We ran DFT-r2SCAN on ScCuAs2O7 (C2, no. 5) (remark: signs depend on the cell's orientation) and found that its SHG coefficient d23 is 28.6 pm/V, its SHG coefficient d14 is 5.31 pm/V, its SHG coefficient d16 is -2.54 pm/V and its SHG coefficient d22 is 0.21 pm/V.